Relaxed structures from a DFT study of SiCl4 adsorbed on Si-terminated IrSi(011) (axes b < a < c) precovered with 7.6 Si per nm²

They can include metastable forms and reference structures, such as a clean host or a free molecule. Learned potentials proposed many of the starting structures, and made any amorphous part.

A slab (Cl4Ir48Si61), relaxed in rev-vdW-DF2 with the first 48 atoms held:
113
Lattice="13.176 0 0 -5.5698 11.9409 0 0 0 27.5" pbc="T T F"
Si 6.923 2.416 6
Si -0.296 2.818 6
Si 2.237 5.401 6
Si 8.194 5.803 6
Si -2.449 8.386 6
Si 3.507 8.788 6
Si 6.04 11.371 6
Si -1.179 11.774 6
Ir 0.398 0.6 6.788
Ir 4.62 2.107 6.788
Ir 8.888 3.585 6.788
Ir -0.066 5.092 6.788
Ir 4.201 6.571 6.788
Ir 8.423 8.078 6.788
Ir -0.485 9.556 6.788
Ir 3.737 11.063 6.788
Ir 6.696 0.194 7.05
Ir 10.963 1.672 7.05
Ir 2.009 3.179 7.05
Ir 6.277 4.657 7.05
Ir -2.677 6.164 7.05
Ir 1.59 7.643 7.05
Ir 5.812 9.15 7.05
Ir -3.096 10.628 7.05
Si 2.703 0.961 7.837
Si 8.66 1.364 7.837
Si 11.193 3.947 7.837
Si 3.973 4.349 7.837
Si 6.506 6.932 7.837
Si -0.713 7.334 7.837
Si 1.82 9.917 7.837
Si 7.777 10.319 7.837
Si 12.434 0.724 8.916
Si 5.215 1.126 8.916
Si 7.747 3.709 8.916
Si 0.528 4.111 8.916
Si 3.061 6.694 8.916
Si 9.018 7.096 8.916
Si -1.625 9.68 8.916
Si 4.331 10.082 8.916
Ir 10.131 0.415 9.704
Ir 1.222 1.894 9.704
Ir 5.444 3.401 9.704
Ir 9.712 4.879 9.704
Ir 0.758 6.386 9.704
Ir 5.025 7.864 9.704
Ir -3.929 9.371 9.704
Ir 0.339 10.849 9.704
Ir 7.533 1.517 9.952
Ir -1.381 2.981 10.028
Ir 2.847 4.503 9.951
Ir 7.109 5.966 10.028
Ir -1.84 7.488 9.954
Ir 2.423 8.952 10.028
Ir 6.651 10.473 9.953
Ir -2.266 11.936 10.03
Si 3.522 2.296 10.722
Si 9.513 2.641 10.728
Si -1.166 5.281 10.725
Si 4.829 5.624 10.727
Si 7.326 8.267 10.724
Si 0.142 8.61 10.721
Si 2.64 11.252 10.722
Si -4.547 11.595 10.736
Si 0.056 1.991 11.811
Si 6.027 2.488 11.831
Si 8.547 4.979 11.811
Si 1.339 5.471 11.829
Si 3.86 7.962 11.807
Si -3.349 8.461 11.832
Si -0.831 10.947 11.807
Si 5.148 11.443 11.829
Ir 6.74 0.225 12.537
Ir 2.055 3.214 12.529
Ir -2.632 6.2 12.541
Ir 5.858 9.185 12.539
Ir 8.307 2.73 12.829
Ir 3.623 5.716 12.823
Ir -1.065 8.695 12.815
Ir 7.429 11.692 12.842
Ir 4.084 1.212 12.867
Ir 10.959 1.699 12.874
Ir -0.602 4.198 12.868
Ir 6.278 4.685 12.884
Ir 7.889 7.186 12.868
Ir 1.591 7.668 12.879
Ir 3.203 10.167 12.864
Ir -3.094 10.655 12.893
Si 1.776 1.006 13.608
Si 10.262 3.988 13.595
Si 5.577 6.97 13.591
Si 0.892 9.951 13.581
Si 9.086 0.451 13.729
Si 4.402 3.438 13.731
Si -0.287 6.423 13.73
Si 8.208 9.407 13.742
Si 5.399 0.149 14.629
Si 0.715 3.129 14.63
Si 9.207 6.127 14.636
Si 4.506 9.094 14.632
Si 12.16 1.007 14.835
Si 7.499 3.978 14.831
Si 2.808 6.959 14.827
Si -1.838 9.944 14.815
Si 7.427 1.44 14.983
Si 2.734 4.427 14.966
Si -1.938 7.418 14.991
Si 6.523 10.395 14.96
Cl -4.047 11.493 17.271
Cl 3.975 1.774 17.598
Si 2.239 1.086 18.412
Cl 0.867 2.59 18.464
Cl 2.588 0.413 20.299

A slab (Cl4Ir48Si61), relaxed in rev-vdW-DF2 with the first 48 atoms held:
113
Lattice="13.176 0 0 -5.5698 11.9409 0 0 0 27.5" pbc="T T F"
Si 6.923 2.416 6
Si -0.296 2.818 6
Si 2.237 5.401 6
Si 8.194 5.803 6
Si -2.449 8.386 6
Si 3.507 8.788 6
Si 6.04 11.371 6
Si -1.179 11.774 6
Ir 0.398 0.6 6.788
Ir 4.62 2.107 6.788
Ir 8.888 3.585 6.788
Ir -0.066 5.092 6.788
Ir 4.201 6.571 6.788
Ir 8.423 8.078 6.788
Ir -0.485 9.556 6.788
Ir 3.737 11.063 6.788
Ir 6.696 0.194 7.05
Ir 10.963 1.672 7.05
Ir 2.009 3.179 7.05
Ir 6.277 4.657 7.05
Ir -2.677 6.164 7.05
Ir 1.59 7.643 7.05
Ir 5.812 9.15 7.05
Ir -3.096 10.628 7.05
Si 2.703 0.961 7.837
Si 8.66 1.364 7.837
Si 11.193 3.947 7.837
Si 3.973 4.349 7.837
Si 6.506 6.932 7.837
Si -0.713 7.334 7.837
Si 1.82 9.917 7.837
Si 7.777 10.319 7.837
Si 12.434 0.724 8.916
Si 5.215 1.126 8.916
Si 7.747 3.709 8.916
Si 0.528 4.111 8.916
Si 3.061 6.694 8.916
Si 9.018 7.096 8.916
Si -1.625 9.68 8.916
Si 4.331 10.082 8.916
Ir 10.131 0.415 9.704
Ir 1.222 1.894 9.704
Ir 5.444 3.401 9.704
Ir 9.712 4.879 9.704
Ir 0.758 6.386 9.704
Ir 5.025 7.864 9.704
Ir -3.929 9.371 9.704
Ir 0.339 10.849 9.704
Ir 7.533 1.517 9.954
Ir -1.38 2.981 10.028
Ir 2.848 4.502 9.953
Ir 7.106 5.965 10.03
Ir -1.84 7.487 9.952
Ir 2.422 8.952 10.028
Ir 6.65 10.474 9.951
Ir -2.264 11.937 10.028
Si 3.523 2.296 10.724
Si 9.515 2.639 10.721
Si -1.163 5.282 10.722
Si 4.825 5.624 10.736
Si 7.325 8.267 10.722
Si 0.14 8.612 10.728
Si 2.637 11.252 10.724
Si -4.544 11.594 10.727
Si 0.056 1.991 11.807
Si 6.023 2.491 11.832
Si 8.542 4.977 11.807
Si 1.344 5.472 11.829
Si 3.859 7.962 11.811
Si -3.347 8.458 11.831
Si -0.827 10.949 11.811
Si 5.141 11.442 11.829
Ir 6.741 0.229 12.54
Ir 2.055 3.214 12.538
Ir -2.634 6.195 12.536
Ir 5.858 9.184 12.528
Ir 8.308 2.725 12.815
Ir 3.626 5.722 12.842
Ir -1.066 8.7 12.829
Ir 7.426 11.686 12.823
Ir 4.086 1.216 12.868
Ir 10.964 1.697 12.88
Ir -0.601 4.196 12.864
Ir 6.279 4.685 12.893
Ir 7.887 7.183 12.867
Ir 1.586 7.67 12.874
Ir 3.201 10.168 12.868
Ir -3.095 10.655 12.884
Si 1.774 0.999 13.591
Si 10.264 3.981 13.581
Si 5.579 6.977 13.607
Si 0.889 9.958 13.595
Si 9.086 0.453 13.73
Si 4.405 3.437 13.742
Si -0.287 6.422 13.729
Si 8.205 9.408 13.731
Si 5.404 0.156 14.636
Si 0.703 3.123 14.631
Si 9.202 6.118 14.629
Si 4.518 9.099 14.63
Si 12.181 0.989 14.827
Si 7.534 3.973 14.815
Si 2.786 6.977 14.835
Si -1.875 9.948 14.831
Si 7.434 1.447 14.991
Si 2.72 4.424 14.96
Si -1.947 7.41 14.982
Si 6.536 10.397 14.966
Cl 5.333 5.524 17.271
Cl 7.781 7.751 17.592
Si 6.047 7.061 18.409
Cl 4.672 8.562 18.461
Cl 6.4 6.39 20.297

A slab (Cl4Ir48Si61), relaxed in rev-vdW-DF2 with the first 48 atoms held:
113
Lattice="13.176 0 0 -5.5698 11.9409 0 0 0 27.5" pbc="T T F"
Si 6.923 2.416 6
Si -0.296 2.818 6
Si 2.237 5.401 6
Si 8.194 5.803 6
Si -2.449 8.386 6
Si 3.507 8.788 6
Si 6.04 11.371 6
Si -1.179 11.774 6
Ir 0.398 0.6 6.788
Ir 4.62 2.107 6.788
Ir 8.888 3.585 6.788
Ir -0.066 5.092 6.788
Ir 4.201 6.571 6.788
Ir 8.423 8.078 6.788
Ir -0.485 9.556 6.788
Ir 3.737 11.063 6.788
Ir 6.696 0.194 7.05
Ir 10.963 1.672 7.05
Ir 2.009 3.179 7.05
Ir 6.277 4.657 7.05
Ir -2.677 6.164 7.05
Ir 1.59 7.643 7.05
Ir 5.812 9.15 7.05
Ir -3.096 10.628 7.05
Si 2.703 0.961 7.837
Si 8.66 1.364 7.837
Si 11.193 3.947 7.837
Si 3.973 4.349 7.837
Si 6.506 6.932 7.837
Si -0.713 7.334 7.837
Si 1.82 9.917 7.837
Si 7.777 10.319 7.837
Si 12.434 0.724 8.916
Si 5.215 1.126 8.916
Si 7.747 3.709 8.916
Si 0.528 4.111 8.916
Si 3.061 6.694 8.916
Si 9.018 7.096 8.916
Si -1.625 9.68 8.916
Si 4.331 10.082 8.916
Ir 10.131 0.415 9.704
Ir 1.222 1.894 9.704
Ir 5.444 3.401 9.704
Ir 9.712 4.879 9.704
Ir 0.758 6.386 9.704
Ir 5.025 7.864 9.704
Ir -3.929 9.371 9.704
Ir 0.339 10.849 9.704
Ir 7.533 1.517 9.954
Ir -1.38 2.982 10.028
Ir 2.847 4.503 9.953
Ir 7.107 5.966 10.03
Ir -1.839 7.488 9.952
Ir 2.422 8.952 10.028
Ir 6.65 10.473 9.954
Ir -2.264 11.936 10.028
Si 3.523 2.296 10.723
Si 9.516 2.64 10.72
Si -1.163 5.282 10.722
Si 4.826 5.625 10.732
Si 7.324 8.268 10.723
Si 0.141 8.611 10.728
Si 2.637 11.252 10.725
Si -4.544 11.594 10.729
Si 0.055 1.99 11.807
Si 6.023 2.489 11.831
Si 8.543 4.976 11.807
Si 1.342 5.475 11.83
Si 3.86 7.964 11.811
Si -3.346 8.458 11.831
Si -0.826 10.949 11.811
Si 5.142 11.44 11.83
Ir 6.741 0.23 12.544
Ir 2.053 3.212 12.534
Ir -2.632 6.195 12.536
Ir 5.858 9.184 12.544
Ir 8.307 2.725 12.813
Ir 3.623 5.717 12.833
Ir -1.065 8.698 12.828
Ir 7.426 11.686 12.827
Ir 4.085 1.214 12.867
Ir 10.963 1.698 12.877
Ir -0.6 4.197 12.864
Ir 6.277 4.684 12.891
Ir 7.888 7.182 12.863
Ir 1.591 7.67 12.884
Ir 3.201 10.17 12.87
Ir -3.095 10.655 12.886
Si 1.773 1 13.591
Si 10.265 3.981 13.581
Si 5.576 6.972 13.598
Si 0.888 9.958 13.595
Si 9.084 0.456 13.731
Si 4.404 3.434 13.739
Si -0.287 6.422 13.731
Si 8.207 9.405 13.735
Si 5.404 0.16 14.638
Si 0.705 3.125 14.63
Si 9.204 6.119 14.628
Si 4.509 9.105 14.638
Si 12.179 0.994 14.827
Si 7.535 3.974 14.81
Si 2.803 6.966 14.837
Si -1.868 9.947 14.83
Si 7.437 1.451 14.998
Si 2.723 4.423 14.957
Si -1.946 7.411 14.986
Si 6.536 10.401 14.969
Cl 7.091 7.478 17.255
Cl 5.198 4.771 17.597
Si 6.69 5.871 18.449
Cl 8.365 4.729 18.643
Cl 6.089 6.523 20.28

A slab (Cl4Ir48Si61), relaxed in rev-vdW-DF2 with the first 48 atoms held:
113
Lattice="13.176 0 0 -5.5698 11.9409 0 0 0 27.5" pbc="T T F"
Si 6.923 2.416 6
Si -0.296 2.818 6
Si 2.237 5.401 6
Si 8.194 5.803 6
Si -2.449 8.386 6
Si 3.507 8.788 6
Si 6.04 11.371 6
Si -1.179 11.774 6
Ir 0.398 0.6 6.788
Ir 4.62 2.107 6.788
Ir 8.888 3.585 6.788
Ir -0.066 5.092 6.788
Ir 4.201 6.571 6.788
Ir 8.423 8.078 6.788
Ir -0.485 9.556 6.788
Ir 3.737 11.063 6.788
Ir 6.696 0.194 7.05
Ir 10.963 1.672 7.05
Ir 2.009 3.179 7.05
Ir 6.277 4.657 7.05
Ir -2.677 6.164 7.05
Ir 1.59 7.643 7.05
Ir 5.812 9.15 7.05
Ir -3.096 10.628 7.05
Si 2.703 0.961 7.837
Si 8.66 1.364 7.837
Si 11.193 3.947 7.837
Si 3.973 4.349 7.837
Si 6.506 6.932 7.837
Si -0.713 7.334 7.837
Si 1.82 9.917 7.837
Si 7.777 10.319 7.837
Si 12.434 0.724 8.916
Si 5.215 1.126 8.916
Si 7.747 3.709 8.916
Si 0.528 4.111 8.916
Si 3.061 6.694 8.916
Si 9.018 7.096 8.916
Si -1.625 9.68 8.916
Si 4.331 10.082 8.916
Ir 10.131 0.415 9.704
Ir 1.222 1.894 9.704
Ir 5.444 3.401 9.704
Ir 9.712 4.879 9.704
Ir 0.758 6.386 9.704
Ir 5.025 7.864 9.704
Ir -3.929 9.371 9.704
Ir 0.339 10.849 9.704
Ir 7.534 1.517 9.953
Ir -1.383 2.98 10.03
Ir 2.847 4.502 9.952
Ir 7.108 5.967 10.028
Ir -1.839 7.489 9.951
Ir 2.423 8.951 10.028
Ir 6.65 10.473 9.954
Ir -2.264 11.937 10.028
Si 3.523 2.297 10.722
Si 9.512 2.639 10.736
Si -1.164 5.282 10.722
Si 4.826 5.626 10.728
Si 7.324 8.267 10.725
Si 0.142 8.609 10.727
Si 2.639 11.252 10.725
Si -4.544 11.595 10.721
Si 0.052 1.992 11.807
Si 6.031 2.487 11.829
Si 8.546 4.977 11.811
Si 1.34 5.473 11.831
Si 3.86 7.964 11.811
Si -3.348 8.457 11.829
Si -0.826 10.947 11.807
Si 5.14 11.447 11.832
Ir 6.742 0.23 12.539
Ir 2.053 3.21 12.537
Ir -2.631 6.199 12.529
Ir 5.857 9.185 12.541
Ir 8.313 2.737 12.842
Ir 3.62 5.715 12.829
Ir -1.064 8.701 12.823
Ir 7.425 11.681 12.814
Ir 4.086 1.212 12.865
Ir 10.966 1.7 12.893
Ir -0.602 4.198 12.867
Ir 6.273 4.685 12.874
Ir 7.888 7.184 12.868
Ir 1.592 7.671 12.884
Ir 3.203 10.172 12.869
Ir -3.095 10.654 12.879
Si 1.775 0.996 13.581
Si 10.266 3.992 13.607
Si 5.576 6.973 13.595
Si 0.891 9.955 13.59
Si 9.092 0.452 13.742
Si 4.4 3.437 13.729
Si -0.284 6.423 13.731
Si 8.203 9.409 13.73
Si 5.39 0.139 14.632
Si 0.712 3.134 14.63
Si 9.205 6.114 14.63
Si 4.521 9.112 14.636
Si 12.222 0.988 14.815
Si 7.474 3.992 14.835
Si 2.813 6.963 14.831
Si -1.877 9.945 14.827
Si 7.408 1.44 14.962
Si 2.741 4.426 14.983
Si -1.953 7.413 14.966
Si 6.552 10.403 14.992
Cl 10.036 2.564 17.264
Cl -0.691 4.788 17.598
Si 10.751 4.095 18.411
Cl 9.377 5.595 18.471
Cl 11.104 3.413 20.294

A slab (Cl4Ir48Si61), relaxed in rev-vdW-DF2 with the first 48 atoms held:
113
Lattice="13.176 0 0 -5.5698 11.9409 0 0 0 27.5" pbc="T T F"
Si 6.923 2.416 6
Si -0.296 2.818 6
Si 2.237 5.401 6
Si 8.194 5.803 6
Si -2.449 8.386 6
Si 3.507 8.788 6
Si 6.04 11.371 6
Si -1.179 11.774 6
Ir 0.398 0.6 6.788
Ir 4.62 2.107 6.788
Ir 8.888 3.585 6.788
Ir -0.066 5.092 6.788
Ir 4.201 6.571 6.788
Ir 8.423 8.078 6.788
Ir -0.485 9.556 6.788
Ir 3.737 11.063 6.788
Ir 6.696 0.194 7.05
Ir 10.963 1.672 7.05
Ir 2.009 3.179 7.05
Ir 6.277 4.657 7.05
Ir -2.677 6.164 7.05
Ir 1.59 7.643 7.05
Ir 5.812 9.15 7.05
Ir -3.096 10.628 7.05
Si 2.703 0.961 7.837
Si 8.66 1.364 7.837
Si 11.193 3.947 7.837
Si 3.973 4.349 7.837
Si 6.506 6.932 7.837
Si -0.713 7.334 7.837
Si 1.82 9.917 7.837
Si 7.777 10.319 7.837
Si 12.434 0.724 8.916
Si 5.215 1.126 8.916
Si 7.747 3.709 8.916
Si 0.528 4.111 8.916
Si 3.061 6.694 8.916
Si 9.018 7.096 8.916
Si -1.625 9.68 8.916
Si 4.331 10.082 8.916
Ir 10.131 0.415 9.704
Ir 1.222 1.894 9.704
Ir 5.444 3.401 9.704
Ir 9.712 4.879 9.704
Ir 0.758 6.386 9.704
Ir 5.025 7.864 9.704
Ir -3.929 9.371 9.704
Ir 0.339 10.849 9.704
Ir 7.534 1.517 9.952
Ir -1.382 2.981 10.031
Ir 2.847 4.503 9.952
Ir 7.108 5.966 10.028
Ir -1.84 7.488 9.954
Ir 2.422 8.951 10.028
Ir 6.65 10.473 9.954
Ir -2.264 11.937 10.028
Si 3.523 2.297 10.721
Si 9.513 2.639 10.732
Si -1.166 5.283 10.723
Si 4.827 5.626 10.728
Si 7.323 8.266 10.725
Si 0.142 8.609 10.729
Si 2.64 11.251 10.722
Si -4.544 11.595 10.721
Si 0.053 1.991 11.807
Si 6.028 2.49 11.83
Si 8.546 4.979 11.811
Si 1.34 5.473 11.83
Si 3.861 7.963 11.811
Si -3.348 8.456 11.83
Si -0.83 10.944 11.807
Si 5.141 11.445 11.831
Ir 6.739 0.226 12.53
Ir 2.054 3.21 12.535
Ir -2.631 6.199 12.544
Ir 5.857 9.186 12.545
Ir 8.31 2.732 12.833
Ir 3.621 5.713 12.827
Ir -1.064 8.7 12.828
Ir 7.424 11.682 12.815
Ir 4.086 1.211 12.863
Ir 10.963 1.699 12.892
Ir -0.602 4.196 12.863
Ir 6.277 4.685 12.884
Ir 7.888 7.185 12.87
Ir 1.592 7.669 12.886
Ir 3.201 10.169 12.866
Ir -3.096 10.653 12.879
Si 1.775 0.997 13.584
Si 10.262 3.986 13.597
Si 5.575 6.972 13.595
Si 0.89 9.956 13.591
Si 9.089 0.448 13.738
Si 4.4 3.436 13.731
Si -0.283 6.42 13.733
Si 8.2 9.411 13.731
Si 5.391 0.137 14.629
Si 0.715 3.134 14.629
Si 9.194 6.12 14.637
Si 4.519 9.115 14.637
Si 12.218 0.99 14.812
Si 7.49 3.982 14.837
Si 2.819 6.962 14.829
Si -1.882 9.947 14.828
Si 7.406 1.438 14.951
Si 2.74 4.426 14.985
Si -1.953 7.413 14.972
Si 6.552 10.406 14.998
Cl -1.512 4.401 17.235
Cl 9.827 1.659 17.607
Si 11.299 2.797 18.444
Cl -0.178 1.693 18.646
Cl 10.687 3.456 20.269
